DFT results

According to RPBE//r2SCAN+rVV10, the reaction SiCl3* → SiCl2* + Cl* (decomposition of an adsorbed fragment; the group's Cl moves to a surface Si atom that is two bonds from its site, and its Si atom bonds to a surface Si atom that is two bonds from its site) at the two atoms of one dimer (Si-SiCl3 and Si-Cl) on otherwise clean Si(001)-2×1 (2.36 nm² cell) (remark: not checked against measurements) has a ΔEr to the product at the lowest-energy site found of -0.60 eV.

According to r2SCAN+rVV10, a freestanding (112)-oriented tetragonal HfO2 (P42/nmc) thin film with a thickness of 8 cation layers (planes indexed using lattice constants 3.6, 3.6, 5.2 Å, after adsorption of 1 H2O on each face of the 36 Å² cell) (remark: not checked against measurements; it may have no barrier to the lower form; only metastable) has a surface excess stress parallel to the cell edge of length 5.04 Å (positive values indicate tension) of -2.11 N/m, a surface stress f⊥ (perpendicular to the 5.04 Å cell edge, positive for tension) of 3.23 N/m and an absolute value of the shear surface stress τxy with x parallel to the 5.04 Å lattice vector of 0.61 N/m.

According to HSE, O-site N in amorphous Ga-Zn mixed oxide ([Ga]:[Zn] = 1:1) (O site, d(Ga–O) = 1.84, 1.86 Å and d(Zn–O) = 1.94 Å in the defect-free cell) (remark: a learned potential made the glass; not checked against measurements, and a related check on crystals missed; a single hole may be bound too weakly; one site in one model) has a transition level ε(+1/0) measured down from the CBM of 1.42 eV, a transition level ε(0/-1) measured down from the CBM of 0.79 eV, a transition level ε(+1/0) measured from the VBM of 1.13 eV and a transition level ε(0/-1) measured from the VBM of 1.76 eV.

At the ωB97X-D3(BJ) level, gas-phase ligand exchange between ZrF4 and Al(CH3)2Cl to form ZrClF3 and Al(CH3)2F shows a ΔSr(T = 298 K, P = 1 bar) of 14.1 J/(mol K) and a ZPE contribution to the enthalpy of reaction of 0.1 kJ mol⁻¹.